Calculated properties

We ran LDA on r²SCAN+rVV10 geometries on the 180° wall between polar domains on the (11-20) plane of wurtzite GaN (armchair inversion domain boundary, +3% biaxial strain perpendicular to the c axis) (remark: not checked against measurements) and found that its wall energy is 333.2 mJ/m² and its barrier for the whole wall to move one step is 259.2 mJ/m². We ran r2SCAN on the 180° DW on (100) in o-ZrO2 (Pca21) (with the tetragonal pattern reversed and the polar layers in register, at +1% biaxial strain across the polar axis) (remark: not checked against measurements) and found that its wall energy is 301.5 mJ/m², its barrier for the whole wall to move one step (with oxygen crossing the cation plane) is 18.4 mJ/m² and its change in polarization across the wall (with oxygen crossing the cation plane) is 139.8 μC/cm². We ran r²SCAN on r²SCAN+rVV10 geometries on the 180° domain wall on (11-20) in wurtzite Al0.667Yb0.333N (the armchair inversion boundary, one random arrangement of 240 sites) (remark: not checked against measurements) and found that its wall energy is 221 mJ/m². We ran r²SCAN+rVV10 on the 180° domain wall on (11-20) in wurtzite Zn0.667Mg0.333O (the armchair inversion boundary, one random arrangement of 240 sites) (remark: not checked against measurements) and found that its wall energy is 196 mJ/m² and its mean barrier for the wall to move one step, held flat is 119 mJ/m². We ran HSE06 on r²SCAN+rVV10 geometries on the 180° domain wall on (010) in polar orthorhombic (Pca21) HfO2 (with the tetragonal pattern reversed and the polar layers in register, which is locally Pbca, strained across the polar axis by -3% along a and 0% along b) (remark: not checked against measurements) and found that its wall energy is -45.3 mJ/m² and its barrier for the whole wall to move one step (with oxygen staying in its cation tetrahedron) is 423.7 mJ/m². We ran HSE06 on r²SCAN+rVV10 geometries on the 180° wall between polar domains on the (21-30) plane of wurtzite Ga0.630Sc0.370N (kinked IDB*, kink spacing 2½ cells, migrating by kink motion, single random configuration of 216 sites) (remark: not checked against measurements) and found that its wall energy is 210 mJ/m². When the (110) 180° domain wall in tetragonal BaTiO3 (ε11 = ε22 = -2%, P ∥ x3) is calculated with r²SCAN+rVV10 (remark: not checked against measurements), the wall energy is 25.6 mJ/m², the barrier for the whole wall to move one step is 66.7 mJ/m², the field that removes the barrier for the whole wall to move at 0 K is 5.4 MV/cm, the change in polarization across the wall is 92.3 μC/cm², the expansion across the wall is 0 pm and the largest Bloch-like polar displacement in the wall is 0.000 Å. We ran LDA on r²SCAN+rVV10 geometries on the (100) 180° domain wall in tetragonal KNbO3 (ε11 = ε22 = -2%, P ∥ x3) (remark: not checked against measurements) and found that its wall energy is 26.8 mJ/m². When the 180° wall between polar domains on the (31-40) plane of wurtzite AlN (array of kinks spaced 3.5 cells apart on an IDB*, wall moves as the kinks move) is calculated with PBEsol (remark: not checked against measurements), the wall energy is 281 mJ/m², the barrier for the whole wall to move one step is 134.5 mJ/m² and the change in polarization across the wall is 267.3 μC/cm². When the 180° wall between polar domains on the (11-20) plane of wurtzite Ga0.567Sc0.433N ((11-20) armchair IDB, one 240-site random-alloy cell) is calculated with LDA on r²SCAN+rVV10 geometries (remark: not checked against measurements), the wall energy is 211 mJ/m² and the mean barrier for the wall to move one step, held flat is 138 mJ/m². When the 180° wall between polar domains on the (10-10) plane of wurtzite CdS (IDB* model of the zigzag inversion domain boundary, ε11 = ε22 = -3% (3 = polar axis)) is calculated with r²SCAN+rVV10 (remark: not checked against measurements), the wall energy is 147 mJ/m², the barrier for the whole wall to move one step is 246.3 mJ/m², the field that removes the barrier for the whole wall to move at 0 K is 24 MV/cm and the change in polarization across the wall is 119.0 μC/cm². When the 180° domain wall on (10-10) in wurtzite ZnSe (the zigzag inversion boundary IDB*) is calculated with HSE06 on r²SCAN+rVV10 geometries (remark: not checked against measurements), the wall energy is 122.5 mJ/m² and the barrier for the whole wall to move one step is 223.1 mJ/m².